Simulation summary

SevenNet-l3i5 (machine-learned potential) predicts that GaGeSb [P3̄m1] has a shear modulus (Hill average) of 16.11 GPa, a Young's modulus (Hill average) of 42.77 GPa, an elastic constant C11 of 65.14 GPa, an elastic constant C12 of 32.10 GPa, an elastic constant C13 of 29.77 GPa and an elastic constant C33 of 59.20 GPa. GW (G0W0 from PBEsol) gives tetragonal PbTiO3 [P4mm] (-1% uniaxial strain along [100]) a computed band gap of 3.78 eV. MS0 gives In₂AlNSb₂ [P3m1] a volume of 25.9 Å³/atom. DFT-HSE06 gives RhNiZn₂ [P4/mmm] a density of states within about 0.2 eV of the Fermi level of 0.248 states/eV per atom, a mean Fermi velocity of 7.341 10⁵ m/s, a shear modulus (Hill average) of 77.10 GPa, a Young's modulus (Hill average) of 200.9 GPa, an elastic constant C11 of 285.0 GPa and an elastic constant C12 of 80.70 GPa. MGGAC predicts that Ba4Se2STe [Pmmm] (remark: doubtful) has a mean electron mass of 0.43 m_e. DFT-PBEsol predicts that Ga₅P₄Sb [Imm2] (-0.5% (100) biaxial strain) has an energy relative to the unstrained cell of 0.567 meV/atom and a mean in-plane stress, positive in tension of -0.847 GPa. DFT-HSE06 predicts that BaSr₂Mg [Fm3̄m] has a shear modulus (Hill average) of 8.53 GPa, a Young's modulus (Hill average) of 20.94 GPa, an elastic constant C11 of 18.81 GPa, an elastic constant C12 of 9.81 GPa, an elastic constant C44 of 13.06 GPa and a Poisson's ratio (Hill average) of 0.228. LAK gives BaAuCuGe₂ [I4̄m2] a volume of 22.7 Å³/atom. PET-OMAD-S (machine-learned potential) predicts that HgPbSe₂ [P4̄m2] has a volume of 33.5 Å³/atom. mBEEF predicts that Mn₂CSb [P6₃/mmc] has a net moment of 1.28 μB/atom. DFT-PBEsol gives Cu₃Ni [I4/mmm] (cell parameters taken from Cu₃Al) a resistivity times mean free path, ρλ (mean over directions) of 8.332 10⁻¹⁶ Ω m², a resistivity times mean free path, ρλ (in the basal plane) of 8.607 10⁻¹⁶ Ω m² and a resistivity times mean free path, ρλ (along c) of 7.831 10⁻¹⁶ Ω m². r²SCAN+rVV10 predicts that Ta₂WSnSe₈ [P3m1] has a computed band gap of 0.00 eV. DFT-r2SCAN gives MgAg2GeO4 [I-4] (remark: without LO-TO splitting) a top optical phonon of 770 cm-1. PET-OMat-S (machine-learned potential) gives Ti5CuAl4 [P4/mmm] an elastic constant C44 of 99.20 GPa, a Poisson's ratio (Hill average) of 0.287, a longitudinal speed of sound in a polycrystal of 6.544 km/s, a transverse speed of sound in a polycrystal of 3.574 km/s and an elastic Debye temperature of 472.5 K. GLLB-SC gives HfSnO₄ [Cmmm] (-1.5% (001) biaxial strain) a computed band gap of 5.09 eV. DFT-HSE06 gives PdPtTe₁₀ [P1̄] (remark: doubtful: the cells may differ in a second way, such as a distortion that only some of them made, so their differences needn't come from the stated change) a volume of 29.5 Å³/atom.